First-principles data

compound, space group, system, method, remark, result
trigonal ordered Sn₀.₅Ge₀.₅S₂, No. 164, -, rev-vdW-DF2, -, formation enthalpy -0.40 eV/atom
orthorhombic ZrCuAl₄ intermetallic, No. 67, -, GGA-PBEsol, -, cell volume per atom 17.1 A^3/atom
molybdenum disulfide (MoS₂), -, "2D slab, +1.6% uniaxial strain in its plane, at right angles to a shortest lattice vector, other dimensions held", SevenNet-l3i5 (machine-learned potential), -, lowest Γ-point phonon frequency excluding acoustic modes (imaginary reported as negative) 243.8 cm⁻¹
monoclinic TaNb₅C₅ (tantalum niobium carbide), No. 8, -, GGA-PBE, -, cell volume per atom 12.2 A^3/atom
cubic hafnium disulfide (HfS₂), No. 205, -, PBE+D3(BJ), -, G_VRH 40.56 GPa; E_VRH 108.8 GPa; energy relative to the 1T phase 242.6 meV/atom; Poisson's ratio ν_H in the Hill approximation 0.341; polycrystalline longitudinal elastic wave velocity v_l 5.031 km/s
trigonal ScYAl₂O₆ (scandium yttrium aluminum oxide), No. 164, -, GW (G0W0 from PBE), -, "calculated direct gap E_g,dir 6.155 eV"
Mo7CrN8, Pmm2, -, r²SCAN, -, electronic density of states near the Fermi level (within about 0.4 eV) 0.439 states/eV per atom
hexagonal Ag₂Ba₂CS, No. 187, -, LAK, doubtful: it includes the strain energy of another functional's geometry, formation enthalpy -0.08 eV/atom